HfZr2CN2 in P-3m1 / PET-OMat-S (machine-learned potential) / lowest ω_opt(Γ) (< 0 if imaginary) 101.2 cm⁻¹
C(1 1 0) slab in Fd-3m, cubic, hydrogen-terminated film, 3.8 Å thick / vdW-DF2 / EA 0.98 eV
ScCdInO4(11-20) slab in R3m, rhombohedral, t_film = 3.4 Å / LDA / E_surf 1.05 J/m^2
Na3ScCl6(0 1 0) slab in P2_1/c, monoclinic, t_film = 3.6 Å / MACE-MPA-0 (machine-learned potential) / E_surf 0.33 J/m^2
Na2PtH6 in Fm-3m / r2SCAN / computed minimum vertical band gap 4.717 eV
PdTa2S4Se2 in Cm, monoclinic / PBE+D3(BJ) / density of states within about 0.2 eV of the Fermi energy 0.150 states/eV per atom
MgNiTe4(0 0 1) slab in P2_1/c, monoclinic, t_film = 10.0 Å / PBEsol / E_vac − E_F 4.57 eV
Bi2FeAlO6 in R3, rhombohedral, titanium-for-bismuth substitution (site 2 of 2), 1 out of 8 / B3LYP (remark: not the ground state) / computed widest gap in the density of states around E_F 2.096 eV / computed E_gap (HOMO-LUMO) 0.552 eV / total magnetic moment per cell 19 μ_B / maximum site-projected spin moment 4.115 μ_B
Fe3Co3PdPt2Ni3 in Pm, monoclinic / r2SCAN (remark: doubtful: it includes the strain energy of another functional's geometry) / alloy formation enthalpy from the Pm parent compounds FeCoPtNi and FeCoPdNi 0.818 meV/atom
GeSiO4 in P21 / PBE / unit cell dimension a 5.064 Å / b-axis length 5.100 Å / length of lattice vector c 7.135 Å / density 2.968 g/cm^3 / mean nearest-neighbour distance 1.685 Å / conventional unit cell angle β 90.28 degrees
YAl7N8 in Cmmm, orthorhombic / PBEsol / unit cell dimension a 5.915 Å / b-axis length 8.313 Å / length of lattice vector c 5.942 Å
Pt2GeSi in P21/m, (010) surface, 7.3 Å film / PBEsol / density of states within about 0.2 eV of the Fermi energy 0.374 states/eV per atom
PtAu in P4/mmm, tetragonal / PET-OMAD-S (machine-learned potential) / volume per atom 15.9 Å³ per atom
B2 FeCo(1 1 0) slab, t_film = 11.9 Å / PBEsol / density of states within about 0.2 eV of the Fermi energy 0.682 states/eV per atom / spin polarization near E_F -53.57 % / maximum site-projected spin moment 2.827 μ_B
SnSi2Ge3 in P3m1, neutral Sn vacancy, 24-atom cell, from the pure elements / r2SCAN (remark: doubtful: it includes the strain energy of another functional's geometry) / formation energy 2.25 eV
B4P3N in P-43m, cubic / SevenNet-l3i5 (machine-learned potential) / longitudinal wave velocity of the polycrystalline aggregate 10.29 km/s / speed of sound (shear waves, polycrystal) 6.388 km/s / θ_D from elastic constants 967.6 K